Calculated properties

[HSE06] an interstitial N2 molecule in amorphous In-Ga-Zn oxide (In:Ga:Zn = 5:1:3) (remark: a learned potential made the glass; not checked against measurements; a lower hop is often missed; one hop doesn't show how mobile it is): standard deviation σ over sites neighbouring voids of the smallest energy barrier for N2 to reach another site in one jump in the 0 charge state = 0.82 eV
[r2SCAN] an interstitial N2 molecule in amorphous In-Ga-Zn oxide (In:Ga:Zn = 4:2:3) (remark: a learned potential made the glass; not checked against measurements; a lower hop is often missed; one hop doesn't show how mobile it is): standard deviation σ over sites neighbouring voids of the smallest energy barrier for N2 to reach another site in one jump in the 0 charge state = 0.58 eV